First-principles data

[r2SCAN meta-GGA] ZrCu2As2 [P-3m1]: absorptive part ε_2 of the interband dielectric function averaged from 800 to 2500 nm = 23
[r2SCAN meta-GGA] LuPt2Cu3 [R3m]: absorptive part ε_2 of the interband dielectric function averaged from 800 to 2500 nm = 47
[r2SCAN meta-GGA] SbAs3 [Pmm2]: absorptive part ε_2 of the interband dielectric function averaged from 800 to 2500 nm = 46
[r2SCAN meta-GGA] CaNb4O6 [P4/mmm]: absorptive part ε_2 of the interband dielectric function averaged from 800 to 2500 nm = 8.1
[r²SCAN+rVV10] Cu2ScTe3 [P21/m]: absorptive part ε_2 of the interband dielectric function averaged from 800 to 2500 nm = 7.5
[r2SCAN meta-GGA] HfZnGaAl [Pmmm]: absorptive part ε_2 of the interband dielectric function averaged from 800 to 2500 nm = 12
[r2SCAN meta-GGA] Y2CoSn6 [Cmmm]: absorptive part ε_2 of the interband dielectric function averaged from 800 to 2500 nm = 29
[r2SCAN meta-GGA] Ca2AgSi [Fm-3m]: absorptive part ε_2 of the interband dielectric function averaged from 800 to 2500 nm = 17
[r2SCAN meta-GGA] Ti8C2N3 [C2/m]: absorptive part ε_2 of the interband dielectric function averaged from 800 to 2500 nm = 33
[r2SCAN meta-GGA] Pd4PtAu3 [I4/mmm]: absorptive part ε_2 of the interband dielectric function averaged from 800 to 2500 nm = 42
[r2SCAN meta-GGA] MgRhGa2 [P21/c]: absorptive part ε_2 of the interband dielectric function averaged from 800 to 2500 nm = 34
[r2SCAN meta-GGA] Pd3Ag4 [C2/m]: absorptive part ε_2 of the interband dielectric function averaged from 800 to 2500 nm = 24